First-principles data

Within HSE06+D3, C<sub>14</sub>H<sub>10</sub>Br<sub>2</sub> (P2<sub>1</sub>/c) is found to have a shortest Br–X distance (X in the first shell) of 1.904 Å and a largest Br–ligand distance in the first coordination shell of 1.904 Å. Within r2SCAN+D3(BJ), C<sub>26</sub>H<sub>12</sub>Br<sub>4</sub>GaS<sub>14</sub> (P2<sub>1</sub>/m) is found to have a shortest Br–X distance (X in the first shell) of 2.331 Å and a largest Br–ligand distance in the first coordination shell of 2.343 Å. Within HSE06+D3, SiH2Br2 (C2/c) is found to have a shortest Br–X distance (X in the first shell) of 2.208 Å and a largest Br–ligand distance in the first coordination shell of 2.212 Å.